Simulation summary

When orthorhombic TaWMo₄CuIr (space group Pmm2) (+1% biaxial strain in the (010) plane) is calculated with r2SCAN+SOC, the theoretical band-gap energy is 0.00 eV. When tetragonal ScPd₆Sb (scandium palladium antimonide) (space group P4/mmm) (+2.4% biaxial strain in the (100) plane) is calculated with BLYP, the theoretical band-gap energy is 0.00 eV. When Y2GaAl (space group P4/mmm) is calculated with MS1, the theoretical band-gap energy is 0.00 eV. We ran DFT-HSE06 on monoclinic LuTaSe₄ (lutetium tantalum selenide) (space group P2/c) (at 0.5 GPa) and found that its theoretical band-gap energy is 1.15 eV.